DFT results

Calculations on ferroelectric orthorhombic (Pca2_1) Hf₀.₅Zr₀.₅O₂(001) sandwiched between short-circuited Si-terminated CoSi₂(001) electrodes (8 cation planes thick, ordered alloy, fluorite-type CoSi2 strained to fit the film, abrupt single-domain model, polarization counted from cubic fluorite, with 1 O added for each outermost cation at its top interface, polarized toward the top interface) with PBEsol with a finer k-mesh on r²SCAN+rVV10 geometries (remark: not checked against measurements; the electrode is strained by up to 5.1%; an electrode reconstructed; includes any change in the interface's reconstruction) yield an energy change from the stoichiometric interface (relative to O2 at 0 K, uncorrected) of -4.26 eV per O added. Calculations on a polar o-phase (Pca21) Hf₀.₅Zr₀.₅O₂ (111) layer between two grounded Ir (111) contacts (6 cation planes thick, ordered alloy, fcc Ir strained to fit the film, abrupt single-domain model, polarization counted from cubic fluorite, with 1 O added for each outermost cation at its top interface, polarized toward the top interface) with LDA on r²SCAN+rVV10 geometries (remark: not checked against measurements; includes any change in the interface's reconstruction) yield an energy change from the stoichiometric interface (relative to O2 at 0 K, uncorrected) of -2.17 eV per O added. With r²SCAN+rVV10, we obtain for a shorted capacitor of polar (Pca21) Hf0.5Zr0.5O2 (111) between Rh(111) electrodes (6 cation planes thick, ordered alloy, fcc Rh strained to fit the film, abrupt single-domain model, polarization counted from cubic fluorite, with 1 O added for each outermost cation at its top interface, polarized toward the top interface) (remark: not checked against measurements; includes any change in the interface's reconstruction) an energy change from the stoichiometric interface (relative to O2 at 0 K, uncorrected) of -1.96 eV per O added. With r²SCAN+rVV10, we obtain for a shorted capacitor of polar (Pca21) HfO2 (111) between Ru(0001) electrodes (6 cation planes thick, hcp Ru strained to fit the film, abrupt single-domain model, polarization counted from cubic fluorite, with 1/2 O added for each outermost cation at its top interface, polarized toward the top interface) (remark: not checked against measurements; includes any change in the interface's reconstruction) an energy change from the stoichiometric interface (relative to O2 at 0 K, uncorrected) of -3.37 eV per O added.